Simulation summary

| formula | functional | energy per unit area to separate the interface into unrelaxed slabs [J m-2] | height of the monolayer above the substrate surface [angstrom] | WF of the contact [eV] | vacuum level change (sheet-covered minus bare surface) [eV] |
|---|---|---|---|---|---|
| Pb (111) contact to monolayer antimonene | r2SCAN+rVV10 | 0.423 | 3.21 | 3.90 | 0.215 |
| monolayer SnSe on TaS2 | r2SCAN+rVV10 | 0.441 | 3.06 | 6.11 | -1.20 |